First-principles data

crystal & symmetry & case & functional & remark & result \\
\hline
CH₃CH₂OH* + Cl* → CH₃CH₂O* + HCl* on Cu(111) & - & - & optB88-vdW//rev-vdW-DF2 & the same calculation in rev-vdW-DF2 missed its lab check; a lower minimum lies just before the saddle & reaction barrier referenced to the separately adsorbed reactants 1.05 eV \\
anatase titanium dioxide & I4₁/amd, #141 & interstitial F (Fᵢ) & DD-RSH-CAM & a lower state may be missing; the guest may have taken a host atom's site; this method missed its lab check & (+1/+2) CTL above the VBM 1.66 eV; (+1/+2) CTL below the CBM 3.00 eV; (−1/+1) CTL above the VBM 3.11 eV; (−1/+1) CTL below the CBM 1.55 eV \\